Simulation summary

formula & space group & functional & remark & calculated smallest direct gap [eV] \\
\hline
TiSnS3Se & Pm & HSE06+D3(BJ) & doubtful & 1.080 \\